First-principles data

interstitial H near the interface of Al2O3 on cation-terminated In0.5Ga0.5As(001), 4.4 Å into the amorphous Al2O3 from interface 1, the upper cation-terminated (001) face of In0.5Ga0.5As against Al2O3, bonded to 1 O at charge +1, bonded to 1 Al at charge -1 by DFT (r2SCAN) (remark: one site in one model; not converged with the cell's size; its depth differs with its charge; the same calculation in HSE06 missed its lab check) -> U_eff = E(q+1) + E(q−1) − 2E(q) at q = 0 -4.29 eV
interstitial H near the interface of HfO2/SiO2 on Si0.75Ge0.25(001) strained to Si, 0.1 Å into the Si0.75Ge0.25 from interface 1, the upper (001) face of Si0.75Ge0.25 against SiO2, bonded to 1 Ge + 1 Si at charge +1, bonded to 1 Si at charge -1 by HISS (remark: one site in one model; the same calculation in HSE06 missed its lab check) -> U_eff = E(q+1) + E(q−1) − 2E(q) at q = 0 0.41 eV
O vacancy near the amorphous SiO2/β-Ga2O3(010) interface, 5.3 Å into the β-Ga2O3 layer from interface 1, site with 3 gallium neighbours by DFT (r2SCAN) (remark: one site in one model; the same calculation in HSE06 missed its lab check) -> U_eff = E(q+1) + E(q−1) − 2E(q) at q = +1 -0.54 eV
a Ge vacancy near the interface of SiO2 on Si0.75Ge0.25(001) strained to Si, 4.7 Å into the Si0.75Ge0.25 from interface 2, at a site bonded to 1 Ge + 3 Si by hybrid DFT (HSE06) (remark: one site in one model; a nearby site is lower; a lower state of another sort isn't counted; the defect moves or rebonds away from this site; not converged with the cell's size; this method missed its lab check) -> U_eff = E(q+1) + E(q−1) − 2E(q) at q = 0 0.33 eV, U_eff = E(q+1) + E(q−1) − 2E(q) at q = -1 0.55 eV
interstitial H near the interface of HfSiO4 on Si(001), 0.2 Å into the amorphous HfSiO4 from interface 1, the upper (001) face of Si against HfSiO4, bonded to 1 Si at charge +1, bonded to 1 Si at charge -1 by DFT (r2SCAN) (remark: one site in one model; its rebonding leaves an atom further out short of a bond; not converged with the cell's size; its depth differs with its charge; the same calculation in HSE06 missed its lab check) -> U_eff = E(q+1) + E(q−1) − 2E(q) at q = 0 -1.29 eV
interstitial H in the near-interface region of the Al2O3/Al0.25Ga0.75N(0001) system, 2.4 Å into the Al0.25Ga0.75N from interface 2, the N face, (000-1), of Al0.25Ga0.75N against Al2O3, bonded to 1 N at charge +1, bonded to 2 Al + 1 Ga at charge -1 by hybrid DFT (HSE06) (remark: one site in one model; this method missed its lab check) -> U_eff = E(q+1) + E(q−1) − 2E(q) at q = 0 -2.70 eV
a P vacancy near the interface of Al2O3 on In-terminated InP(001), 2.0 Å into the InP from interface 1, the upper cation-terminated (001) face of InP against Al2O3, at a site bonded to 4 In by TASK (remark: one site in one model; includes a wider rearrangement of the stack; not converged with the cell's size; a charge may be bound only by the small cell; the same calculation in HSE06 missed its lab check) -> U_eff = E(q+1) + E(q−1) − 2E(q) at q = 0 0.22 eV
In DB (neighbors: 2 P, 1 O) near the HfO2/InP(001) interface (In-terminated InP), depth 1.0 Å in InP from interface 2, between its lower cation-terminated (001) face and HfO2 by hybrid DFT (HSE06) (remark: one site in one model; the carrier is trapped on other atoms nearby; a charge may be bound only by the small cell; this method failed its lab check on Si and SiC) -> U_eff = E(q+1) + E(q−1) − 2E(q) at q = 0 -0.16 eV